Within rev-vdW-DF2, interstitial F in the subsurface of Co/Si-terminated CoSi2(110) (least tightly bound of 4 adsorbed F per cell (4.9 per nm²), incorporated at its most favorable site up to 2.15 Å into the slab, with the others kept on the surface) (remark: this method missed its lab check on pure metals; metastable, as a structure with a displaced host atom lies over 1 eV lower) is found to have an energy relative to adsorbed F of 3.55 eV.
the product complex of the gas-phase ligand exchange Ni(CH2CHCH2)Cp + SiCl4 → NiCpCl + SiCl3CH2CHCH2 (multiplicity = 1) was studied in r²SCAN-D4//ωB97X-D3(BJ) (remark: not checked against measurements), where its enthalpy at 298 K with respect to the infinitely separated reactants equals -30.2 kJ mol⁻¹.
A Zr dopant on a Cd site in CdTe (N↑ − N↓ equivalent to 0 μB at q = +2 and 1 μB at q = +1) was studied in DD-r²SCAN (remark: such values missed their lab check), where its structural relaxation energy of the q = +2 state from the atomic positions of the q = +1 state equals 0.25 eV, its Huang–Rhys factor in charge state +2, starting from the geometry of charge state +1 equals 18, its effective phonon energy ħΩ in charge state +2, along the +2/+1 configuration coordinate equals 14 meV, its structural relaxation energy of the q = +1 state from the atomic positions of the q = +2 state equals 0.26 eV, its Huang–Rhys factor in charge state +1, starting from the geometry of charge state +2 equals 17 and its effective phonon energy ħΩ in charge state +1, along the +2/+1 configuration coordinate equals 14 meV.
an extra F atom in amorphous Ru70Ta30 (in one cell, at the most stable site, with nearby atoms Ta 2.22, Ta 2.28, Ta 2.29, Ta 2.29, Ru 2.41 Å away, without zero-point energy) was studied in PBEsol on rescaled r²SCAN geometries (remark: not checked against measurements; a most stable site has a host atom moved to another place, and a lower one may have been missed; a learned potential made the glass), where its energy of solution per solute atom at the most favorable site with respect to gas-phase F2 equals -1.90 eV.
Within DFT-PBEsol, iridium atoms randomly occupying copper lattice sites in CuAl2 [No. 140] (36% of Cu sites, equivalent to 11.9 per 100 total lattice sites) is found to have a N(EF) of 0.39 states/(eV atom).
Within ωB97M-V with measured sublimation enthalpies and rev-vdW-DF2's formation energy of the solid, the reaction Ni(EtCp)2(g) + SiH3N(CH3)2(g) → NiSi(s) + 2 cyclo[C(CHCH3)CHCHCHCH](g) + CH3NCH2(g) + 3 H2(g) (remark: this method missed its lab check) is found to have a change in enthalpy on reaction, ΔH, at 298 K of 1.82 eV.
a Si dangling bond (backed by two Si and one O) with added Br near the interface of HfO2/SiO2 on Si(001) (0.5 Å into the Si from interface 4, the lower (001) face of Si against SiO2) was studied in hybrid DFT (HSE06) (remark: one site in one model; the site was built around H, so may be tight; a lower structure may be missing; its depth differs with its charge; not checked against measurements), where its passivation reaction energy referenced to molecular Br2 (EF at Si mid-gap, negative = exothermic) equals -2.53 eV and its reaction energy ΔE of defect + HBr → passivated defect + 1/2 H2 (Fermi level at Si midgap, negative when exothermic) equals -1.98 eV.
Within r²SCAN molecular dynamics, the recoil ejection of MoS from the surface of initially bare Mo(110), then modified (added S: 7.2 per nm²) (kick along the outward normal to the group MoS as a whole with ligands that it shared with its neighbours, which has 10 Mo-Mo, 1 Mo-S and 3 S-Mo bonds to the surface and whose Mo lies 1.72 Å below the highest atom, 0.84 nm² cell at 0 K, one trajectory after a recoil of 11.58 eV) is found to have an E_kin,⊥(MoS) at t = 13.98 fs of 9.60 eV, an E_kin,⊥(MoS) at t = 27.99 fs of 7.26 eV, an E_kin,⊥(MoS) at t = 43.03 fs of 5.64 eV, an E_kin,⊥(MoS) at t = 60.42 fs of 4.48 eV, an E_kin,⊥(MoS) at t = 84.27 fs of 3.22 eV and an E_kin,⊥(MoS) at t = 108.74 fs of 2.36 eV.